Calculated properties

[TASK] an In vacancy with added 2 H near the interface of amorphous HfO2 on amorphous In3GaZn2O8, 3.2 Å into the amorphous In3GaZn2O8 from interface 1 (remark: one site in one model; one charge is only metastable; the glass itself may hold the carrier; includes a wider rearrangement of the stack; the same calculation in HSE06 missed its lab check): E(+3/+2) − E_V, with E_V of amorphous In3GaZn2O8 = -0.32 eV
[HSE06] N-decorated O vacancy near the interface of amorphous Al2O3 on amorphous In3GaZn2O8, a-Al2O3 side of interface 1, d = 0.4 Å (remark: one site in one model; this method missed its lab check): E(+2/+1) − E_V, with E_V of amorphous In3GaZn2O8 = 1.45 eV, E(+1/-1) − E_V, with E_V of amorphous In3GaZn2O8 = 1.53 eV